First-principles data

## fluorinated bixbyite-type In₂O₃(111) with 3.4 F atoms/nm² in bridge sites, surface O atom (bonded to H and 3 In; 0.9 Å below the adsorbate-free surface's top heavy atom) beside reacted hexafluoroacetylacetone (enol) (split into C5HF6O2 (on In) and H (on O)), adsorbate coverage of 0.56 per nm²
r2SCAN+rVV10 results
remark: other products may be lower
bond length O-H: 0.97 Å
shortest bond length O-In: 2.19 Å
longest bond length O-In: 2.32 Å

## AlN(10-10) surface with every topmost Al capped by one OH and every topmost N by one H, surface O atom (bonded to H and Al, and to Al of the adsorbate; donating an H bond to O; level with the adsorbate-free surface's top heavy atom) beside intact adsorbed AlMe3, adsorbate coverage of 1.08 per nm²
r2SCAN+rVV10 results
remark: the surface is metastable, as it has a lower form
bond length O-H: 1.00 Å
bond length O-Al: 1.77 Å
bond length O-Al (to the adsorbate): 1.91 Å
hydrogen-bond length from H to its acceptor (donated to O): 1.66 Å

## α-cristobalite SiO2(101) with 4.9 single silanols per nm², surface O atom (bonded to H and Si, and to Mn of the adsorbate; donating an H bond to O; 0.3 Å below the adsorbate-free surface's top heavy atom) beside the adsorbed product of the step O-H* + Mn(MeCp)(CO)3 → O-Mn(CO)3* + MeCpH, coverage 0.61 per nm²
r2SCAN+rVV10 results
remark: the product may have lower forms
bond length O-H: 0.98 Å
bond length O-Si: 1.66 Å
bond length O-Mn (to the adsorbate): 2.35 Å
hydrogen-bond length from H to its acceptor (donated to O): 2.06 Å

## clean (010) surface of β-Ga₂O₃, O atom (in OH; bonded to H, and to 2 Ga of the surface) of the adsorbed product of the step H2O → OH* + H* (H2O dissociates at a bond to H), adsorbate coverage of 0.73 per nm²
r2SCAN+rVV10 results
remark: the surface is metastable, as it has a lower form; the product may have lower forms
bond length O-H: 0.97 Å
shortest bond length O-Ga (to the surface): 1.89 Å
longest bond length O-Ga (to the surface): 2.01 Å
height above the adsorbate-free surface's top heavy atom: 1.1 Å

## hydroxylated wurtzite ZnO(0001), with 5.6 bridging OH per nm², O atom (bonded to H and C, and to Zn of the surface; donating an H bond to O) of intact adsorbed iPrOH, coverage 0.92 per nm²
r2SCAN+rVV10 results
remark: the slab has an unscreened polarization field; at best metastable, as a reacted form is lower; a bond of the surface opens
bond length O-H: 1.10 Å
bond length O-C: 1.43 Å
bond length O-Zn (to the surface): 2.02 Å
hydrogen-bond length from H to its acceptor (donated to O): 1.35 Å
height above the adsorbate-free surface's top heavy atom: 0.6 Å

## amorphous Ta₂O₅ bearing 4.7 OH groups per square nanometer, surface O atom (bonded to H and Ta, and to Hf of the adsorbate; 0.9 Å below the adsorbate-free surface's top heavy atom) beside the adsorbed product of the step O-H* + O-Hf(NEtMe)3* → (O)2Hf(NEtMe)2* + HNEtMe (earlier: Hf(NEtMe)4 binds at O-H and loses NEtMe as HNEtMe), adsorbate coverage of 0.79 per nm²
r2SCAN+rVV10 results
remark: one small patch, and a learned potential made the glass; the surface is metastable, as it has a lower form; the product may have lower forms
bond length O-H: 0.96 Å
bond length O-Ta: 2.10 Å
bond length O-Hf (to the adsorbate): 2.14 Å